DFT results

When Mg$_{3}$AsP (space group P3m1, #156) is calculated with r²SCAN+rVV10, the magnetic moment per atom is 0.0 μB/atom.